1. Al at the Σ7 (321)[-111] symmetric tilt grain boundary in fcc Rh, substituting for Rh 3.4 Å from the boundary plane, one solute atom per 0.81 nm²: r2SCAN (remark: this method missed its lab check) dopant or impurity segregation energy, bulk Rh substitutional site as zero (negative if trapped) -0.03 eV